r2SCAN meta-GGA predicts that Sc8Sn2SeS5 in Immm has a mean atomic volume of 20 Å³/atom.

WC predicts that the Cd2SeTe2Zn(010) surface in Cmc2_1, No. 36 (film 3.8 angstroms in thickness) has a calculated energy band gap of 2.1 eV.

optPBE-vdW predicts that the point defect Ni_Co in Co2PtY5 in Fmmm, No. 69 (1 out of 8) (remark: doubtful: it includes the strain energy of another functional's geometry) has a substitutional energy of -0.3 eV.

HSE06 hybrid DFT gives the AlAs2Ga2P(010) surface in Imm2, No. 44 (film 5.9 angstroms in thickness) a mean nearest-neighbour (NN) spacing of 2.395 angstrom, a film thickness (nucleus to nucleus) of 4.404 angstrom and a minimum distance between any two atoms of 2.374 angstrom.

HSE06 hybrid DFT predicts that the (010) surface of BaWN3 in C2/m (7.7 Å film) has a mean nearest-neighbour (NN) spacing of 1.871 angstrom, a film thickness (nucleus to nucleus) of 6.190 angstrom and a minimum distance between any two atoms of 1.300 angstrom.

r2SCAN+SOC predicts that NbW3 in Fm-3m, No. 225 has a ΔEf of -0.1 eV per atom.

r2SCAN meta-GGA predicts that K2PdH6 in Fm-3m has a mean atomic volume of 15 Å³/atom.

r2SCAN meta-GGA gives the point defect Va_Co (q = 0) (site 2 of 2) in Co6IrNi in P-6m2, No. 187 (24 atoms/cell) an average outward displacement of the defect's nearest neighbors of -0.017 angstrom and a maximum host-atom displacement of 0.077 angstrom.